Computed values

HI8 (P-1) by r2SCAN+rVV10 -> principal EFG component V_zz at the H site 0.41 ×10²¹ V/m², asymmetry parameter η of the H EFG tensor 0.21, modulus of the hydrogen nuclear quadrupole coupling e²Qq/h 0.028 MHz, frequency of the uppermost H NQR line 0.023 MHz